Calculated properties

Formula  Case  Method  Remark  Zero-point correction to the forward barrier (with hydrogen) [eV]  Zero-point correction to the forward barrier (with deuterium) [eV]  Zero-point correction to the reverse barrier (with hydrogen) [eV]  Zero-point correction to the reverse barrier (with deuterium) [eV]  Zero-point correction to the reaction energy (with hydrogen) [eV]  Zero-point correction to the reaction energy (with deuterium) [eV]
threefold-coordinated Si atom with one dangling bond and three C neighbours, near the interface between Al2O3 and 4H-SiC(0001)  0.9 Å into the 4H-SiC from interface 1, the Si face, (0001), of 4H-SiC against Al2O3, total charge +1, reaction: Si-H → bare Si + H in a nearby bond  r²SCAN  one path at one site in one model; the end is hardly a minimum; only H's modes are counted; the same calculation in HSE06 missed its lab check  0.012  0.008  -0.034  -0.024  0.046  0.032